Computed values

With rev-vdW-DF2, we obtain for BiTe2 (space group R-3m, #166) a net moment of 0.00 μB/atom.
With DFT-HSE06, we obtain for chalcopyrite MgGeAs2 a calculated least direct gap of 1.51 eV, a calculated band gap with spin-orbit coupling of 1.45 eV, a density of 4.15 g/cm³ and an energy above competing phases of 8 meV/atom.